[DFT-PBEsol] wurtzite cadmium telluride in P6_3mc, -0.5% biaxial strain in the (0001) plane: lowest Γ-point phonon frequency excluding acoustic modes (imaginary reported as negative) = 26.84 cm-1
[rev-vdW-DF2] NiHg4 in Im-3m: lowest Γ-point phonon frequency excluding acoustic modes (imaginary reported as negative) = 36.26 cm-1
[PET-OMAD-S (machine-learned potential)] ordered Si0.5Ge0.5 in P3m1, +3.6% biaxial strain in the (0001) plane: lowest Γ-point phonon frequency excluding acoustic modes (imaginary reported as negative) = 63.99 cm-1
[EAM (force field)] Ni2Pd in P-6m2: lowest Γ-point phonon frequency excluding acoustic modes (imaginary reported as negative) = 45.70 cm-1
[DFT-PBEsol] ordered In0.5Ga0.5Sb in P3m1, at 4.5 GPa: lowest Γ-point phonon frequency excluding acoustic modes (imaginary reported as negative) = 15.64 cm-1
[PET-OMAD-S+D3(BJ) (machine-learned potential)] wurtzite CdSe in P63mc, +2% uniaxial strain along [0001]: lowest Γ-point phonon frequency excluding acoustic modes (imaginary reported as negative) = 30.15 cm-1
[DFT (LDA)] GeBiSbTe4 in I-4m2: lowest Γ-point phonon frequency excluding acoustic modes (imaginary reported as negative) = -89.49 cm-1
[DFT-PBE] ZrTiO4 in I-4m2, +1.5% biaxial strain in the (001) plane: lowest Γ-point phonon frequency excluding acoustic modes (imaginary reported as negative) = -217.9 cm-1, mean electronic dielectric constant ε∞ = 5.628
[GFN1-xTB (tight binding)] boron phosphide in Fmm2: lowest Γ-point phonon frequency excluding acoustic modes (imaginary reported as negative) = -244.3 cm-1
[DFT-PBEsol] cubic lead hafnate in Pm-3m: lowest Γ-point phonon frequency excluding acoustic modes (imaginary reported as negative) = -111.8 cm-1, mean electronic dielectric constant ε∞ = 6.706, directionally averaged long-wavelength refractive index = 2.590, birefringence Δn (ne − no) = 0.000
[GFN1-xTB (tight binding)] GeSi4C4Sn in Imm2: lowest Γ-point phonon frequency excluding acoustic modes (imaginary reported as negative) = 94.47 cm-1
[DFT-PBEsol] PbSe, sheet, +1% uniaxial strain in its plane, at right angles to a shortest lattice vector, other dimensions held: lowest Γ-point phonon frequency excluding acoustic modes (imaginary reported as negative) = 34.89 cm-1
[GFN1-xTB (tight binding)] 4H-Ge in P63/mmc, +2% biaxial strain in the (0001) plane: lowest Γ-point phonon frequency excluding acoustic modes (imaginary reported as negative) = 41.96 cm-1
[PBEsol+D3(BJ)] ordered Sn0.5Ge0.5O2 in Cmmm, +1% biaxial strain in the (001) plane: lowest Γ-point phonon frequency excluding acoustic modes (imaginary reported as negative) = 49.91 cm-1
[MACE-MPA-0+D3(BJ) (machine-learned potential)] BaPbSn2O6 in Pmm2: lowest Γ-point phonon frequency excluding acoustic modes (imaginary reported as negative) = 42.56 cm-1
[MACE-MPA-0 (machine-learned potential)] Ca2SnPbO6 in P4/mmm: lowest Γ-point phonon frequency excluding acoustic modes (imaginary reported as negative) = -167.4 cm-1
[DFT-PBEsol] Ga2AlAs3 in Imm2: lowest Γ-point phonon frequency excluding acoustic modes (imaginary reported as negative) = 73.90 cm-1
[DFT-PBE] titanium dioxide-II, +1.6% uniaxial strain along [001], other dimensions held: lowest Γ-point phonon frequency excluding acoustic modes (imaginary reported as negative) = 116.6 cm-1
[MACE-MPA-0 (machine-learned potential)] Pb2AlTaO6 in P4/mmm: lowest Γ-point phonon frequency excluding acoustic modes (imaginary reported as negative) = -44.07 cm-1
[DFT-PBEsol] γ-copper(I) iodide, -1.5% biaxial strain in the (111) plane: lowest Γ-point phonon frequency excluding acoustic modes (imaginary reported as negative) = 151.2 cm-1
[PET-OMAD-S+D3(BJ) (machine-learned potential)] OsGe in P2_13, +0.8% biaxial strain in the (111) plane: lowest Γ-point phonon frequency excluding acoustic modes (imaginary reported as negative) = 95.06 cm-1
[rVV10] ordered PbS0.5Se0.5 in P4/nmm: lowest Γ-point phonon frequency excluding acoustic modes (imaginary reported as negative) = 16.55 cm-1
[PET-OMat-S (machine-learned potential)] BaAg2In in R-3m: lowest Γ-point phonon frequency excluding acoustic modes (imaginary reported as negative) = 18.00 cm-1
[MACE-MPA-0 (machine-learned potential)] Cu3Au5 in I4/mmm: lowest Γ-point phonon frequency excluding acoustic modes (imaginary reported as negative) = 23.78 cm-1
[DFT (LDA)] Bi2Te2Se in R-3m, -3% biaxial strain in the (0001) plane: lowest Γ-point phonon frequency excluding acoustic modes (imaginary reported as negative) = 43.24 cm-1
[CHGNet 0.3.0+D3(BJ) (machine-learned potential)] CdI2-type MgI2 in P-3m1, +2.4% biaxial strain in the (0001) plane: lowest Γ-point phonon frequency excluding acoustic modes (imaginary reported as negative) = 35.56 cm-1
[PET-OMAD-S (machine-learned potential)] tantalum pentoxide in Cmmm, +1% uniaxial strain along [010]: lowest Γ-point phonon frequency excluding acoustic modes (imaginary reported as negative) = 30.38 cm-1
[DFT-PBE] gallium arsenide, two-dimensional crystal: lowest Γ-point phonon frequency excluding acoustic modes (imaginary reported as negative) = -108.1 cm-1
[GFN1-xTB (tight binding)] ordered AlP0.625As0.375 in Pm: lowest Γ-point phonon frequency excluding acoustic modes (imaginary reported as negative) = 54.26 cm-1
[PET-OMat-S (machine-learned potential)] MgCdS2 in R3m, -1% biaxial strain in the (0001) plane: lowest Γ-point phonon frequency excluding acoustic modes (imaginary reported as negative) = 58.91 cm-1
[PET-OMat-S (machine-learned potential)] Cu4GaAsO8 in I-4m2: lowest Γ-point phonon frequency excluding acoustic modes (imaginary reported as negative) = 99.86 cm-1
[DFT-PBEsol] CdZnSeTe in R3m: lowest Γ-point phonon frequency excluding acoustic modes (imaginary reported as negative) = 38.03 cm-1